First-principles data

alpha-quartz silica, (Vac_{O}–P_{Si}) defect complex, net magnetization 0 μB (q = +1), 1 μB (q = 0), metastable geometry for q = 0 by hybrid DFT (HSE06) (remark: from an extrapolated curve; such barriers missed their lab check, and real ones can be far lower) -> classical capture barrier from the configuration-coordinate curves (electron capture at charge +1) 0.00 eV, Marcus capture barrier (electron capture at charge +1) 0.00 eV, Marcus capture barrier (hole capture at charge 0) 1.24 eV
m-hafnium oxide, Ir_{i}, net magnetization 1 μB (q = 0), 0 μB (q = -1), metastable geometry for q = -1 by DFT (r2SCAN) (remark: one charge is never the lowest (negative U); the host also self-traps holes; from an extrapolated curve; such barriers missed their lab check, and real ones can be far lower) -> classical capture barrier from the configuration-coordinate curves (hole capture at charge -1) 1.18 eV